Compound  System  Method  Triply degenerate eigenvalue of the elastic dipole tensor (q = +1, EF = Ev, > 0 for dilatation of the crystal) [eV]
zinc-blende gallium(III) arsenide  interstitial Ti (Ti_i), in its lowest form at each charge  DD-r²SCAN  6.2